First-principles data

With r2SCAN+rVV10, we obtain for an SnS-type monolayer of SnSiS2 (Si and S above, Sn and S below) (second-lowest form kept from a search in a 2×2 cell, on the polar form's lattice, space group P1) (remark: not checked against measurements; only roughly relaxed, and may have returned to the polar or another known form) a magnitude of the electrostatic potential drop across it of 0.83 V and a distance between the top and bottom atomic planes of 3.23 Å.
Calculations on SnS-type Janus monolayer SiGeS2 having Si–S atoms on the top face and Ge–S atoms on the bottom face (second-lowest form kept from a search in a 2×2 cell, on the polar form's lattice, space group P1) with r2SCAN+rVV10 (remark: not checked against measurements; only roughly relaxed, and may have returned to the polar or another known form) yield a magnitude of the electrostatic potential drop across it of 0.26 V and a distance between the top and bottom atomic planes of 3.17 Å.